First-principles data

Cu2MnSnSe3S [Cm, monoclinic] | r²SCAN | dE_g/dP 29.4 meV/GPa | theoretical volumetric deformation potential of the energy gap -1.86 eV | theoretical slope of the minimum direct gap vs. ln(V/V0) -1.86 eV | d ln M/d ln V 0.11 | bulk modulus B 63.2 GPa
C3H8N4O2 [P2_1/c, monoclinic] | r2SCAN+rVV10 | dE_g/dP -81.0 meV/GPa | theoretical volumetric deformation potential of the energy gap 1.12 eV | theoretical slope of the minimum direct gap vs. ln(V/V0) 1.08 eV | bulk modulus B 13.8 GPa